Calculated properties

Within one-shot HSE06 on r2SCAN+rVV10 orbitals and geometries, a free-standing (-111) film of 3 cation layers cut from monoclinic (P21/c) HfO2 (bare) (remark: not checked against measurements; the k-mesh can miss a band edge) is found to have an electron affinity from the bulk CBM, averaged over both surfaces of 2.25 eV.
Within r2SCAN+rVV10, an m-Hf0.5Zr0.5O2 (010) slab in vacuum (P21/c, 6 cation layers) (2 HCl adsorbed on each side of the slab per 27 Å² cell, alternating Hf and Zr cation planes) (remark: not checked against measurements; sensitive to the arrangement of H; the k-mesh can miss a band edge) is found to have an electron affinity from the bulk CBM, averaged over both surfaces of 4.21 eV.
a free-standing (001) slab of tetragonal (P42/nmc) ZrO2 with 6 cation layers (clean surfaces, relaxed under symmetry constraints at biaxial strain ε = +3%, indices of the 3.6 × 3.6 × 5.2 Å bulk cell) was studied in HSE06 on r2SCAN+rVV10 geometries (remark: not checked against measurements; keeps its phase only while its symmetry is held; the k-mesh can miss a band edge), where its electron affinity from the bulk CBM, averaged over both surfaces equals 3.34 eV.